Computed values

Calculations on Pb3HfNb2O9 (space group Cmmm, orthorhombic) (under biaxial strain of +2.4% in the (001) plane) with SevenNet-0 (machine-learned potential) yield a volume per atom of 15 Å^3/atom.